Zr5Tc4 (I-43m) was studied in r2SCAN, where its total magnetic moment per atom equals 0.00 μ_B/atom.

Within r2SCAN, the Fe-Co-Al compound Fe5Co2Al (Pmma) is found to have a total magnetic moment per atom of 2.15 μ_B/atom.

CaTa2N2 (calcium tantalum nitride) (R-3m) was studied in r2SCAN, where its total magnetic moment per atom equals 0.00 μ_B/atom.

TaAuCuAgTe4 (P-42m) was studied in r2SCAN+rVV10, where its total magnetic moment per atom equals 0.00 μ_B/atom.

HfTiNbC3 (hafnium titanium niobium carbide) (Imm2) was studied in r2SCAN, where its total magnetic moment per atom equals 0.00 μ_B/atom.

Within r2SCAN, PaAuIn (F-43m) is found to have a total magnetic moment per atom of 0.00 μ_B/atom.

Th3HfO8 (P21/c) was studied in r2SCAN, where its total magnetic moment per atom equals 0.00 μ_B/atom.

Within r2SCAN, Y4Ir3 (I-43d) is found to have a total magnetic moment per atom of 0.00 μ_B/atom.

Within r2SCAN+rVV10, Ag3Al2V3O12 (silver aluminum vanadium oxide) (Ia-3d) is found to have a total magnetic moment per atom of 0.00 μ_B/atom.

La2WO6 (P212121) was studied in HSE06, where its total magnetic moment per atom equals 0.00 μ_B/atom.

InGaS2 (indium gallium sulfide) (Pmn21) was studied in r2SCAN+rVV10, where its total magnetic moment per atom equals 0.00 μ_B/atom.

Ca3TeO6 (R-3) was studied in r2SCAN+rVV10, where its total magnetic moment per atom equals 0.00 μ_B/atom.

Within r2SCAN, LaP5 (P21/m) is found to have a total magnetic moment per atom of 0.00 μ_B/atom.

Within r2SCAN, Zn2Co6CN (P4/mmm) (remark: the magnetic order is undecided) is found to have a total magnetic moment per atom of 0.65 μ_B/atom.

CoRh2S4 (cobalt rhodium sulfide) (C2/m) was studied in r2SCAN+rVV10, where its total magnetic moment per atom equals 0.00 μ_B/atom.

Within r2SCAN, brucite (MgO2H2) is found to have a total magnetic moment per atom of 0.00 μ_B/atom.